Compound & Symmetry & Method & Remark & Result \\
\hline
orthorhombic Co$_{2}$Si & - & r²SCAN+DMFT at 600 K with a fixed double counting, paramagnetic, with an assumed rate for phonons & with mostly assumed scattering & DMFT resistivity at 600 K 102 uOhm cm \\
Co21Al2B6 & Fm-3m & r²SCAN+DMFT at 600 K with a fixed double counting, paramagnetic, with an assumed rate for phonons & - & DMFT resistivity at 600 K 71 uOhm cm \\
Mo$_{3}$MnB$_{4}$ & Pm & r²SCAN+DMFT at 600 K with a fixed double counting, paramagnetic, with an assumed rate for phonons & - & DMFT resistivity at 600 K 67 uOhm cm; Seebeck coefficient S at T = 600 K from dynamical mean-field theory 0.7 μV/K \\
TbWFe11 & Imm2 & r²SCAN+DMFT at 600 K with a fixed double counting, paramagnetic, with an assumed rate for phonons & - & DMFT resistivity at 600 K 90 uOhm cm \\